First-principles data

| compound | space group | case | theory | remark | result |
|---|---|---|---|---|---|
| polar orthorhombic (Pca21) Hf0.5Zr0.5O2 with Ba on 3.12% of the cation sites and compensating vacancies on 1.56% of the O sites | - | (001) film, -1% biaxial strain, Zr16Hf15BaO63 SQS cell, single domain, axis 1 = long axis, axis 3 ∥ P (fluorite reference) | PBEsol | not checked against measurements | piezoelectric constant d33,f of a clamped film (along its normal) -3.22 pm/V |
| the gas-phase ligand exchange Cu(dmap)2 + AlH3 → CuH(dmap) + AlH2(dmap) | - | dmap: 1-dimethylamino-2-propoxide | ωB97M-V//ωB97X-D3(BJ) | not checked against measurements; the saddle lies below the separated products | activation enthalpy at 298 K (from separated reactants, doublet path) -175.1 kJ/mol |
| hydrogenated amorphous silicon nitride (SiN:H) with 20% H (modelled as Si44N62H26) | - | one H2O molecule, at one cell's bottleneck, in a ring of 9 Si and 9 N atoms, centred 1.4 Å from the nearest atom of the undisturbed glass, closest contact H to N 1.49 Å | PBE0-D3(BJ) on r²SCAN+rVV10 geometries | not checked against measurements; the glass is a bond-switching model; for the intact gas, which may also react with the glass | barrier to permeation (highest point of the easiest path through the glass, relative to the free gas) 0.89 eV; barrier to diffusion (highest point of the easiest path through the glass, relative to the lowest site) 1.66 eV |
| the gas-phase dissociation TeS → Te + S | - | - | CCSD(T)//ωB97X-D3(BJ) | not checked against measurements | bond dissociation energy at 0 K 3.13 eV |
| bare W(110) | - | reaction pyrrole → NC4H4* + H* (by N-H scission), 1.13 nm² cell, gas at 10 Pa | transition-state theory on optB88-vdW//r²SCAN+rVV10 | r2SCAN+rVV10 missed its lab check on sticking probabilities; with estimated vibrations | log10 of the rate constant of the reaction from the adsorbed state in s⁻¹ (250 °C) 4.4 |
| Zr-Pd compound Zr3Pd4 | R-3, rhombohedral | r2SCAN-optimized geometry | r²SCAN + SOC + Boltzmann transport with a constant mean free path | the same calculation in r2SCAN missed its lab check; a component's sign depends on the scattering that is assumed | ordinary weak-field Hall coefficient at 295 K (negative if electron-like) (field along a) 4.68 ×10⁻¹⁰ m³/C; ordinary weak-field Hall coefficient at 295 K (negative if electron-like) (field along c) 3.15 ×10⁻¹⁰ m³/C; ordinary weak-field Hall coefficient at 295 K (negative if electron-like) (averaged over directions) 4.17 ×10⁻¹⁰ m³/C |
| gaseous RuBr3 | - | name: ruthenium tribromide | ωB97M-V//ωB97X-D3(BJ) | - | electronic energy of the sextet relative to the quartet 0.31 eV; electronic energy of the doublet relative to the quartet 0.40 eV |
| amorphous Al2O3 with 7.2 OH per 100 Å² of surface | - | inhibitor layer of butanoic acid (bound by nPrCOOH + OH* → C4H7O2* + H2O), A = 1.11 nm² per cell | ωB97M-V//r²SCAN+rVV10 | r2SCAN+rVV10 missed its lab check on layers' densities and losses; one patch of a glass that a learned potential made; the slab has a lower form | saturation coverage (until sites run out or further molecules gain over 1.0 eV less than the first) 4.5 molecules per nm² |